Q: What does HSE06 ΔSCF on r2SCAN geometries give for a Zn atom (neighbours O at 1.93, 1.96, 2.00 and 2.01 Å; nearest metal Zn at 2.79 Å; 2.26 Å from the defect) at an O vacancy (charge +2; the missing O was bonded to 1 In and 3 Zn; nearest metals Zn at 2.3 Å, Zn at 2.3 Å, Zn at 2.5 Å, In at 2.5 Å and Zn at 3.0 Å) in amorphous ternary oxide containing indium and zinc in a mole ratio of 1 to 1 (remark: not checked against measurements; a learned potential made the glass; without the cell's charged background, about 0.2 eV higher per unit of positive charge)?
A: The core-level Zn 2p binding-energy shift (relative to its element's mean in the defect-free film) is 0.37 eV.

Q: What does r2SCAN + T-matrix and Boltzmann transport give for O on Ge's site in zinc-blende GeSi in F-43m (ordered model, neutral, O relaxed off the site, like an interstitial beside a vacancy, 1e20 defects/cm³) (remark: this method missed its lab check; the real, disordered material conducts heat much less well)?
A: The lattice thermal conductivity at 300 K (free paths limited by boundaries to 20 nm) is 6.67 W/(m K), the lattice thermal conductivity at 300 K (free paths limited by boundaries to 100 nm) is 11.6 W/(m K) and the lattice thermal conductivity at 300 K (free paths limited by boundaries to 1000 nm) is 17.7 W/(m K).

Q: What does RPBE//r2SCAN+rVV10 give for the reaction Si2H6(g) → SiH3* + SiH3* (dissociative adsorption) at the two atoms of one dimer (bare Si and bare Si) on otherwise H-covered Si(001)-2×1, with one Sb atom just under the site (2.36 nm² cell) (remark: r2SCAN+rVV10 missed its lab check on barriers; a lower path may exist)?
A: The activation barrier (from the adsorbed state) is 1.13 eV, the transition-state energy (relative to the separated reactants) is 1.50 eV, the reverse barrier is 2.52 eV and the overall barrier (largest rise from any state to a later one) is 1.50 eV.

Q: What does ωB97X-D3(BJ) give for gaseous Ge(GeH3)Cl3⁻ (doublet, anion of: trichloro(germyl)germane)?
A: The Ge-Ge distance is 2.429 Å, the shortest Ge-Cl distance (center to ligand) is 2.224 Å, the longest Ge-Cl distance (center to ligand) is 2.382 Å, the smallest Cl-Ge-Cl angle (at the central atom) is 100 degrees, the largest Cl-Ge-Cl angle (at the central atom) is 154 degrees and the smallest Cl-Ge-Ge angle (at the central atom) is 96 degrees.

Q: What does DFT (PBEsol) give for Mg on Hf's site in a stack of amorphous HfO2 between TiN(001) electrodes with 5.2 more O per nm² (3.1 Å from the electrode's outer plane at interface 1, in the amorphous HfO2, at a site bonded to 1 N + 7 O, 8.6×10¹³ per cm²) (remark: one site in one model; includes a wider rearrangement of the stack; only its sign was checked against measurements)?
A: The shift of the electron barrier (positive if the effective work function rises) is 0.12 eV.

Task: estimate the DFT (PBEsol) result for SrTiO3 in the perovskite structure with 6 La and 6 Al substituting for Sr and Ti, respectively, per 8 f.u. (one quasi-random cell, stress-free, space group Ama2, pseudocubic axes a ≤ b ≤ c, single domain at 0 K and fixed strain) (remark: the same calculation in r2SCAN+rVV10 missed its lab check; omits the quantum motion that keeps real SrTiO3 non-polar).
Answer: mean static permittivity 32.4, static permittivity along a 37.1, static permittivity along b 30.0 and static permittivity along c 30.0

Q: What does PBE0-D3(BJ) give for the gas-phase reaction NbF4(NEtMe) → NbF4 + NEtMe (remark: not checked against measurements)?
A: The bond dissociation enthalpy at 298 K is 289.4 kJ/mol and the reaction entropy at 298 K and 1 bar is 186 J/(mol K).

Q: What does r2SCAN + harmonic transition-state theory give for intact Zn–O bond near the amorphous Al2O3/amorphous InGa3Zn2O8 interface (0.5 Å into the amorphous InGa3Zn2O8 from interface 2, total charge 0, reaction: among the atoms of Zn-O + H2O, a step that breaks O-Al, Al-O and O-H and forms In-O, O-Al and O-H) (remark: one path at one site in one model; a more direct path may be much lower; only H's modes are counted, with one too many at the saddle; no tunnelling; not checked against measurements)?
A: The kinetic isotope effect on the forward rate, hydrogen over deuterium (at 125 °C) is 2.1, the kinetic isotope effect on the forward rate, hydrogen over deuterium (at 400 °C) is 1.5, the kinetic isotope effect on the reverse rate, hydrogen over deuterium (at 125 °C) is 2.3 and the kinetic isotope effect on the reverse rate, hydrogen over deuterium (at 400 °C) is 1.6.

Task: estimate the r2SCAN meta-GGA result for diffusion of As along the Σ9 (221)[1-10] symmetric tilt grain boundary of fcc Cu (remark: this method missed its lab check).
Answer: activation energy including any defect formation (along [1-10]) 0.89 eV, activation energy including any defect formation (along [11-4]) 1.17 eV, activation energy in the easiest direction minus the bulk's -0.75 eV and activation energy in the easiest direction minus the bulk's, plus the segregation energy -1.20 eV

Q: What does DFT (PBEsol) give for the band of the antisymmetric C-H stretch of CH3 bonded to N (the higher in wavenumber of 2 such; 3 modes per cell) at the reacting site before the step O-H* + O-Hf(NEtMe)3* → (O)2Hf(NEtMe)2* + HNEtMe (earlier: Hf(NEtMe)4 binds at O-H and loses NEtMe as HNEtMe) on SiO2 (amorphous, surface OH: 4.1 nm⁻²) (slab model with a cell area of 1.5 nm²) (remark: one small patch, and a learned potential made the glass)?
A: The mean length of the stretching bonds is 1.104 Å.

Task: estimate the binary-encounter-Bethe (BEB) theory on Hartree-Fock orbitals with an ωB97M-V threshold result for gaseous GaCl2(NSi2H6) (name: dichloro(disilylamido)gallium) (remark: not checked against measurements).
Answer: peak total electron-impact ionization cross section 17.8 Å² and electron energy at the peak of the ionization cross section 70 eV

Q: What does r2SCAN meta-GGA give for an O atom (bonded to 1 In, 1 Ga and 1 Zn; 3.08 Å from the defect) at interstitial H (charge -1; as H on metal; nearest metals In at 1.9 Å, In at 1.9 Å, Ga at 3.2 Å, Ga at 3.2 Å and Zn at 3.3 Å) in reduced-density amorphous InGaZnO4 (ρ = 4.75 g cm⁻³) (remark: not checked against measurements; a learned potential made the glass; usually not the lowest form at this charge; includes a lasting rearrangement of the glass; without the cell's charged background, about 0.2 eV higher per unit of positive charge; with the core hole its sign may differ)?
A: The initial-state O 1s binding-energy shift (relative to its element's mean in the defect-free film) is -0.21 eV and the initial-state O 1s binding-energy shift (relative to the same atom without the defect) is 0.02 eV.

Q: What does HSE06 on r2SCAN geometries give for V on Si's site at the C core of the basal 90° Shockley partial in SiC in P63mc (4H polytype, Burgers vector 1/3⟨1-100⟩, line along ⟨11-20⟩, glide plane (0001), core structure: glide set, with the double-period reconstruction, one defect per 12.3 Å of line) (remark: not checked against measurements)?
A: The most stable charge state (at the core, Fermi level at mid-gap) is 0.00 e, the most stable charge state (in the bulk, Fermi level at mid-gap) is 0.00 e, the transition level above the bulk valence band (+1/0, at the core) is 0.74 eV, the transition level above the bulk valence band (0/-1, at the core) is 1.85 eV, the transition level above the bulk valence band (+1/0, in the bulk) is 1.05 eV and the transition level above the bulk valence band (0/-1, in the bulk) is 1.96 eV.

Task: estimate the r2SCAN+rVV10 result for Be and Ti co-doped wurtzite GaN (16.7% and 16.7% of cation sites, respectively) (0 GPa, Ga32Be8Ti8N48 quasirandom supercell, single configuration).
Answer: density 5.362 g/cm³, effective polar phonon frequency (perpendicular to c) 550 cm-1 and effective polar phonon frequency (along c) 498 cm-1

Task: estimate the r2SCAN+rVV10//rev-vdW-DF2 result for the reaction 2 MoOCl4(g) + 14/3 SiH3Cl(g) → MoSi2(s) + MoO2Cl2(g) + 8/3 SiCl4(g) + 7 H2(g) (remark: this method missed its lab check, putting depositions too far uphill).
Answer: electronic reaction energy -5.96 eV, reaction free energy with each gas at 1 bar (200 °C) -7.78 eV, reaction free energy with each gas at 1 bar (300 °C) -8.11 eV and reaction free energy with each gas at 1 bar (400 °C) -8.45 eV

Q: What does HSE06 + Boltzmann transport with a constant relaxation time give for HfPdSi in Pnma, no. 62 (structure optimized with r2SCAN, axes chosen so that c > a > b) (remark: the same calculation in r2SCAN missed its lab check on Hall coefficients for a constant mean free path; its Fermi surface is small, so slight doping could change this greatly; the mean Hall coefficient's sign depends on the scattering that is assumed)?
A: The ordinary weak-field Hall coefficient at 295 K (negative if electron-like) (field along a) is -19.7 ×10⁻¹⁰ m³/C, the ordinary weak-field Hall coefficient at 295 K (negative if electron-like) (field along b) is 79.8 ×10⁻¹⁰ m³/C, the ordinary weak-field Hall coefficient at 295 K (negative if electron-like) (field along c) is -1.03 ×10⁻¹⁰ m³/C and the ordinary weak-field Hall coefficient at 295 K (negative if electron-like) (averaged over directions) is 19.7 ×10⁻¹⁰ m³/C.